Relaxed structures from a DFT study of the reaction SiH4* → SiH3* + H* on Si-terminated tetragonal WSi2(112) precovered with 14.5 O per nm²

They can include metastable forms and reference structures, such as a clean host or a free molecule. Learned potentials proposed many of the starting structures, and made any amorphous part.

A slab (O18Si60W24), relaxed in rev-vdW-DF2 with the first 48 atoms held:
102
Lattice="12.8777 0 0 -3.2607 9.6582 0 0 0 25" pbc="T T F"
Si 3.079 3.092 6
Si 9.518 3.092 6
Si -0.154 6.311 6
Si 6.285 6.311 6
Si 3.051 9.531 6
Si 9.49 9.531 6
Si 5.51 2.3 6.67
Si 11.949 2.3 6.67
Si 2.276 5.519 6.67
Si 8.715 5.519 6.67
Si -0.957 8.739 6.67
Si 5.482 8.739 6.67
W 1.479 1.485 7.322
W 7.918 1.485 7.322
W 4.685 4.705 7.322
W 11.124 4.705 7.322
W 1.451 7.924 7.322
W 7.89 7.924 7.322
Si 3.887 0.671 7.973
Si 10.326 0.671 7.973
Si 0.654 3.89 7.973
Si 7.093 3.89 7.973
Si 3.86 7.109 7.973
Si 10.299 7.109 7.973
Si 3.085 3.098 8.643
Si 9.524 3.098 8.643
Si -0.148 6.317 8.643
Si 6.29 6.317 8.643
Si 3.057 9.537 8.643
Si 9.496 9.537 8.643
W 5.493 2.283 9.294
W 11.932 2.283 9.294
W 2.26 5.503 9.294
W 8.699 5.503 9.294
W -0.973 8.722 9.294
W 5.465 8.722 9.294
Si 1.462 1.468 9.946
Si 7.901 1.468 9.946
Si 4.668 4.688 9.946
Si 11.107 4.688 9.946
Si 1.435 7.907 9.946
Si 7.874 7.907 9.946
Si 3.893 0.676 10.616
Si 10.332 0.676 10.616
Si 0.66 3.896 10.616
Si 7.099 3.896 10.616
Si 3.866 7.115 10.616
Si 10.304 7.115 10.616
W 3.058 3.066 11.238
W 9.51 3.096 11.197
W -0.151 6.312 11.22
W 6.278 6.319 11.192
W 3.041 9.518 11.206
W 9.476 9.511 11.271
Si 5.502 2.288 11.997
Si 11.883 2.326 11.994
Si 8.718 5.466 11.967
Si -0.95 8.702 12.008
Si 2.237 5.448 12.075
Si 5.375 8.756 12.088
Si 4.737 4.756 12.49
Si 1.611 7.925 12.537
Si 7.742 8.018 12.503
Si 8 1.598 12.588
Si 11.21 4.771 12.593
Si 1.61 1.583 12.743
W 10.346 0.735 13.137
W 3.996 0.636 13.212
W 0.598 3.956 13.189
W 7.123 3.964 13.203
W 3.92 7.072 13.189
W 10.292 7.101 13.22
Si -3.065 9.596 13.795
O 8.213 7.401 14.037
O 5.931 0.331 14.634
O 8.946 3.571 14.668
O -0.831 7.051 14.746
O 5.875 3.037 14.756
Si 7.319 6.082 14.78
Si 0.107 8.455 14.759
Si 11.682 1.94 14.892
O 0.046 2.954 15.025
Si 2.149 4.956 15.046
Si 9.706 5.052 15.038
O 3.089 6.378 14.996
Si 4.094 2.499 15.113
Si -0.368 5.343 15.128
Si 5.255 8.297 15.145
O 6.212 9.642 15.05
Si 9.206 1.863 15.167
Si 2.833 8.261 15.187
O 6.113 6.947 15.508
Si 6.273 1.653 15.626
O 3.238 3.814 15.578
O 1.314 8.118 15.835
O 11.099 4.92 15.902
O 8.504 5.77 15.92
O 7.814 1.717 16.088
O 10.587 2.071 16.13
O 0.942 5.347 16.152
O 4.058 8.514 16.288
O 4.875 1.812 16.488
